wurtzite GaN (P63mc), Li on Ga's site next to Sc on Ga's site, net spin 2 μB at charge 0 and 1 μB at charge -1 by HISS + one-dimensional multiphonon theory with HSE06 coupling (remark: the spin is unsure; from an extrapolated curve; near or past the s-wave limit, so it only shows fast capture; such values missed their lab check badly, and real capture can be far faster) => hole trapping cross-section at 300 K, direct multiphonon mechanism, trap charge -1 before capture 2.3e-13 cm²
OH/H-terminated Si(100)-(2×1) (one of each per dimer, all OH on the same side of the dimer row), C atom (in a molecule with no bond to the surface; bonded to O and 2 C) of intact adsorbed acetone, surface coverage 0.85 nm⁻² by PBEsol ΔSCF on r2SCAN+rVV10 geometries (remark: the surface is metastable, as it has a lower form; at best metastable, as a reacted form is lower; less sure, as electrons probably drifted into a level that the hole pulls down; a charge-transfer final state, so the main line may lie higher) => C 1s BE (vs. E_vac of the adsorbate-free surface, one-point calibration to experiment) 291.71 eV
(1-102)-oriented α-phase Al2O3 (initially adsorbate-free) with 2 F substituted per O removed, at 4.1 O removed per nm², A = 1.22 nm² per surface cell by HSE06//r2SCAN+rVV10 (remark: a rebuilt layer, which a real surface needn't reach) => valence-band maximum (VBM) of the upper half-slab on the absolute vacuum scale -9.21 eV, LUMO level of the upper half of the slab relative to vacuum -2.64 eV
gaseous Ru(SiCl3)Cl3 by ωB97M-V//ωB97X-D3(BJ) => singlet–triplet splitting E(T) − E(S) 5.8 kJ/mol
gaseous Ti(NHtBu)(OMe)3, name: (tert-butylamido)trimethoxotitanium by ωB97M-V//ωB97X-D3(BJ) => ΔE_relax (cation, neutral geometry → cation geometry) -0.88 eV
amorphous In-Ga-Zn oxide (In:Ga:Zn = 1:4:1), O atom (neighbours Ga at 1.81 Å (which has 4 O), Ga at 1.85 Å (4 O), Zn at 1.99 Å (5 O)), defect-free, quenched sample 1, 1 eV broadening, energy scale calibrated to ZnO's measured peak by r2SCAN with a full core hole (remark: such values missed their lab check; a learned potential made the glass) => oxygen K-edge photoabsorption onset (defined by σ reaching 0.25 Mb) 532.72 eV, normalized first moment of the O K-edge XAS spectrum over 528–548 eV 538.60 eV, position of the 1st of 3 absorption peaks at the O K edge 534.6 eV, energy of the 2nd of 3 peaks in the O K-edge XANES 536.8 eV, position of the 3rd of 3 oxygen K-edge X-ray absorption peaks 542.6 eV
orthorhombic (Pca2_1) ZrO2(111) ferroelectric capacitor with Ru(0001) electrodes at zero bias, 6 cation planes thick, hcp Ru strained to fit the film, abrupt single-domain model, polarization counted from cubic fluorite, with 1/2 O added and 1/2 H added for each outermost cation at its top interface, polarized away from the top interface by PBEsol on r2SCAN+rVV10 geometries (remark: the same calculation in HSE06 missed its lab check) => n-type Schottky barrier with polarisation pointing away from the interface 1.67 eV, electron SBH at the interface on the head side of the polarization vector 1.63 eV, hole Schottky barrier height with polarization pointing away from the interface 2.15 eV, Φ_p (P pointing toward the interface) 2.19 eV
Ti(CH2)(CH3) adsorbate on a Si/Ti-terminated (131) slab of C54-type TiSi2 (bulk axes a < b < c) by optB88-vdW//rev-vdW-DF2 (remark: the same calculation in rev-vdW-DF2 missed its lab check) => energy of formation from Ti(s), CH4(g) and H2(g) -0.05 eV
Co (#194), N atoms dispersed at random in the lattice interstices, 12.0 for every 100 sites of the host lattice, starting from ferromagnetic order by GGA-PBEsol => magnetic moment magnitude averaged over atoms 1.21 Bohr magnetons, maximum absolute atomic magnetic moment 1.76 Bohr magnetons
Si dangling bond with two Si and one O back bonds near the Si(001)/HfSiO4 interface, 0.6 Å into the Si from interface 2, the lower (001) face of Si against HfSiO4, total charge 0, reaction: Si-Cl + H2O → Si-OH + HCl by RPBE (remark: one path at one site in one model; more than one step, with one saddle converged; not checked against measurements) => forward barrier height 1.59 eV, barrier height for the reverse reaction 0.16 eV
aniline adsorbed on fluorinated bixbyite Y2O3(111), with 9.3 F per nm², coverage 0.52 per nm², intact by HSE06-D3//r2SCAN+rVV10 (remark: not checked against measurements; one of several forms of this termination) => adsorption energy, negative when adsorption is favourable -1.23 eV
SnF4(001), reaction Sn* + 4 F* + en(g) → Sn vacancy + SnF4(en)(g) (en = ethylenediamine) at a top Sn atom (originally bonded to 6 F), A = 1.65 nm² per surface cell by rev-vdW-DF2//r2SCAN+rVV10 (remark: not checked against measurements) => net reaction energy per atom removed 1.10 eV